At the HSE06 level, SrGe2I5Br in Cm, monoclinic (remark: doubtful: it includes the strain energy of another functional's geometry) shows an excess enthalpy over a mechanical mixture of C2/m SrGe2Br6 and C2/m SrGe2I6 of 13.90 meV/atom.